First-principles data

transition-state theory on r2SCAN+rVV10 predicts that bis(ethylcyclopentadienyl)ruthenium adsorbed on a full inhibitor layer of aniline (bound by aniline → aniline*; 3.3 per nm²), less one molecule per cell, on F-terminated amorphous HfO2 (6.7 F nm⁻²) (surface cell area 1.19 nm²) (remark: not checked against measurements; one patch of a glass that a learned potential made; the slab has a lower form; with estimated vibrations) has an Arrhenius activation energy for molecular desorption (250 °C) of 0.98 eV, a log10 of the prefactor of molecular desorption in s⁻¹ at 250 °C of 18.2, a log10 of the molecular desorption rate constant in s⁻¹ at 150 °C of 6.5, a log10 of the molecular desorption rate constant in s⁻¹ at 250 °C of 8.8 and a log10 of the molecular desorption rate constant in s⁻¹ at 350 °C of 10.3.